DFT results

[r2SCAN+rVV10] bare, unpassivated (001) surface of the monoclinic polymorph of HfO2, surface O atom (bonded to 2 Hf, and to Hf of the adsorbate; 0.1 Å above the adsorbate-free surface's top heavy atom; one of 2 alike) beside intact adsorbed HfCp(NMe2)3, coverage 0.95 per nm² (remark: the surface is metastable, as it has a lower form; partly dissociated, with a bond stretched by over 18%; a bond of the surface opens): shortest O–Hf bond length = 2.00 angstrom, largest bond length d(O–Hf) = 2.21 angstrom, oxygen–hafnium bond distance to the adsorbate = 2.20 angstrom